Task: estimate the r2SCAN+U result for Ca<sub>3</sub>V<sub>10</sub>O<sub>25</sub> (P1, No. 1).
Answer: first-neighbor distance r(V–O) 1.61 Å and first-neighbor distance r(Ca–O) 2.21 Å

Q: What does r2SCAN+U give for SnMoO<sub>2</sub> (P2/c, No. 13)?
A: The first-neighbor distance r(Mo–O) is 2.15 Å and the first-neighbor distance r(Sn–O) is 2.29 Å.

Task: estimate the r²SCAN result for Sr<sub>2</sub>Pd<sub>3</sub>InGe<sub>4</sub> (P-4m2, No. 115).
Answer: first-neighbor distance r(Pd–Ge) 2.50 Å, first-neighbor distance r(In–Ge) 2.71 Å and first-neighbor distance r(Sr–Ge) 3.32 Å

Q: What does r²SCAN give for Y<sub>3</sub>Co<sub>2</sub>Si<sub>3</sub> (Cmcm, No. 63)?
A: The first-neighbor distance r(Co–Si) is 2.34 Å and the first-neighbor distance r(Y–Si) is 2.88 Å.

Q: What does r²SCAN give for Sr<sub>3</sub>Ni<sub>3</sub>Zn (Cmcm, No. 63)?
A: The distance between nearest nickel atoms is 2.49 Å, the first-neighbor distance r(Ni–Zn) is 2.51 Å and the first-neighbor distance r(Sr–Ni) is 2.87 Å.

Task: estimate the r²SCAN result for Ca<sub>3</sub>Ce<sub>2</sub>ZrN<sub>6</sub> (C2/m, No. 12).
Answer: first-neighbor distance r(Zr–N) 2.28 Å, first-neighbor distance r(Ce–N) 2.40 Å and first-neighbor distance r(Ca–N) 2.51 Å

Q: What does r²SCAN give for Ba6Ir2In (Immm)?
A: The distance between nearest iridium atoms is 2.58 Å, the first-neighbor distance r(Ba–Ir) is 3.16 Å and the first-neighbor distance r(Ba–In) is 3.49 Å.

Q: What does r²SCAN give for La3Ag4P4O2 (I4/mmm)?
A: The distance between nearest phosphorus atoms is 2.19 Å, the first-neighbor distance r(La–O) is 2.39 Å, the first-neighbor distance r(Ag–P) is 2.53 Å and the first-neighbor distance r(La–P) is 3.14 Å.

Q: What does r²SCAN give for Y<sub>4</sub>CoSe<sub>2</sub>S (P2/m, No. 10)?
A: The first-neighbor distance r(Y–Co) is 2.64 Å, the first-neighbor distance r(Y–S) is 2.82 Å and the first-neighbor distance r(Y–Se) is 2.90 Å.

Task: estimate the r2SCAN+rVV10 result for Li<sub>2</sub>NpSnBr<sub>8</sub> (P-1, No. 2).
Answer: first-neighbor distance r(Li–Br) 2.49 Å, first-neighbor distance r(Np–Br) 2.73 Å and first-neighbor distance r(Sn–Br) 2.91 Å

Q: What does r2SCAN+U give for CaV<sub>2</sub>O<sub>5</sub> (Cmcm, No. 63)?
A: The first-neighbor distance r(V–O) is 1.62 Å and the first-neighbor distance r(Ca–O) is 2.24 Å.

Task: estimate the r²SCAN result for SrLa<sub>2</sub>SnN<sub>4</sub> (Cmcm, No. 63).
Answer: first-neighbor distance r(Sn–N) 2.05 Å, first-neighbor distance r(La–N) 2.41 Å and first-neighbor distance r(Sr–N) 2.83 Å

Q: What does r2SCAN+rVV10 give for Sr<sub>2</sub>Pd<sub>3</sub>InSb<sub>4</sub> (P-4m2, No. 115)?
A: The first-neighbor distance r(Pd–Sb) is 2.63 Å, the first-neighbor distance r(In–Sb) is 2.86 Å and the first-neighbor distance r(Sr–Sb) is 3.48 Å.

Task: estimate the r2SCAN+rVV10 result for Ta<sub>2</sub>VSe<sub>2</sub>S<sub>4</sub> (R3m, No. 160).
Answer: first-neighbor distance r(Ta–S) 2.47 Å and first-neighbor distance r(V–Se) 2.49 Å

Q: What does r²SCAN give for ZrTa<sub>2</sub>P (Cmcm, No. 63)?
A: The first-neighbor distance r(Ta–P) is 2.54 Å and the first-neighbor distance r(Zr–P) is 2.76 Å.

Task: estimate the r²SCAN result for V<sub>2</sub>Ni<sub>8</sub>Ge (C2/m, No. 12).
Answer: first-neighbor distance r(V–Ni) 2.40 Å, distance between nearest nickel atoms 2.45 Å and first-neighbor distance r(Ni–Ge) 2.48 Å

Task: estimate the r²SCAN result for Ca8Pd2Bi (C2/m).
Answer: first-neighbor distance r(Ca–Pd) 3.00 Å and first-neighbor distance r(Ca–Bi) 3.33 Å

Q: What does r²SCAN give for Mn4Co8Ga3Ge (R-3m)?
A: The first-neighbor distance r(Co–Ge) is 2.43 Å, the first-neighbor distance r(Mn–Co) is 2.43 Å and the first-neighbor distance r(Co–Ga) is 2.46 Å.

Q: What does r²SCAN give for HoOsB<sub>2</sub> (Pnma, No. 62)?
A: The distance between nearest boron atoms is 1.78 Å, the first-neighbor distance r(Os–B) is 2.23 Å and the first-neighbor distance r(Ho–B) is 2.60 Å.

Q: What does r²SCAN give for TaNb<sub>2</sub>Ru<sub>3</sub> (Pmma, No. 51)?
A: The first-neighbor distance r(Ta–Ru) is 2.62 Å and the distance between nearest niobium atoms is 2.69 Å.

Task: estimate the r²SCAN result for Ba<sub>2</sub>CaV<sub>2</sub>O<sub>8</sub> (R-3m, No. 166).
Answer: first-neighbor distance r(V–O) 1.67 Å, first-neighbor distance r(Ba–O) 2.47 Å and first-neighbor distance r(Ca–O) 2.57 Å

Task: estimate the r2SCAN+U result for CoIn<sub>2</sub>GeO<sub>6</sub> (R3, No. 146).
Answer: first-neighbor distance r(Ge–O) 1.88 Å, first-neighbor distance r(Co–O) 2.03 Å and first-neighbor distance r(In–O) 2.10 Å

Task: estimate the r²SCAN result for BaNiPtAl<sub>5</sub> (Imm2, No. 44).
Answer: first-neighbor distance r(Ni–Al) 2.26 Å, first-neighbor distance r(Pt–Al) 2.41 Å and first-neighbor distance r(Ba–Al) 3.47 Å

Task: estimate the r²SCAN result for La<sub>2</sub>VRh<sub>3</sub>As<sub>4</sub> (P-4m2, No. 115).
Answer: first-neighbor distance r(Rh–As) 2.45 Å, first-neighbor distance r(V–As) 2.55 Å and first-neighbor distance r(La–As) 3.23 Å